Calculated properties

Within G0W0 with spin-orbit coupling, KNbAs₂O₈ (space group #14) is found to have a computed band gap of 6.5 eV.